Simulation summary

Q: What does r2SCAN+rVV10 give for C₉H₂₀O₄S₂ in P1̄?
A: The electron band mass is 1.00 m_e.

Q: What does r2SCAN+rVV10 give for RhLiRb₂Br₆ in P3̄m1?
A: The electron band mass is 1.20 m_e.

Q: What does r2SCAN+rVV10 give for AcSm₂Cs₃Te₆ in C2/m?
A: The electron band mass is 0.49 m_e.

Q: What does r2SCAN+rVV10 give for C₁₄H₁₀N₂O₅Zn in P2/c?
A: The electron band mass is 3.10 m_e.

Task: estimate the r2SCAN+U result for WTl₂F₆ in P2₁/c.
Answer: electron band mass 42.00 m_e

Task: estimate the r²SCAN result for V₂UTl₂S₆ in C2/m.
Answer: electron band mass 2.80 m_e

Task: estimate the r2SCAN+rVV10 result for Cd₂Cs₃Br₃Cl₄ in Immm.
Answer: electron band mass 0.45 m_e

Task: estimate the r²SCAN result for Tb₃PmNa₄S₈ in R3̄m.
Answer: electron band mass 0.59 m_e

Q: What does r²SCAN give for half-Heusler ScPdSb in F-43m?
A: The electron band mass is 0.75 m_e.

Task: estimate the r2SCAN+U result for ZnFeSiO4·H2O in Cc.
Answer: electron band mass 0.43 m_e

Q: What does r2SCAN+U give for V₂NaO₄ in Pmmn?
A: The electron band mass is 2.90 m_e.

Task: estimate the r²SCAN result for Sr2SmBiO6 in P21/c.
Answer: electron band mass 0.58 m_e

Q: What does r2SCAN+rVV10 give for C₂₄H₁₆Br₄Cu₂FeN₈ in P1̄?
A: The electron band mass is 6.50 m_e.

Task: estimate the r²SCAN result for ZnNa₂S₂ in Ibam.
Answer: electron band mass 0.28 m_e

Q: What does r²SCAN give for ZnCm₆Si₂S₁₄ in P3?
A: The electron band mass is 1.40 m_e.

Q: What does r2SCAN+rVV10 give for C₆H₁₄O₂S₂ in P1̄?
A: The electron band mass is 2.50 m_e.